Simulation summary

With r2SCAN+rVV10, we obtain for H2O2Zn (space group P2_1, No. 4) a piezoelectric coefficient e33 along the direction of its maximum of 0.48 C/m², a maximum longitudinal piezoelectric strain coefficient of 8.4 pC/N, a largest g33 over all crystal orientations of 129.9 mV m/N, a maximum shear-mode piezoelectric charge coefficient of 21.0 pC/N, a hydrostatic piezoelectric strain constant of 3.0 pC/N and a maximum thickness-extensional electromechanical coupling k_t² of 2.9 %.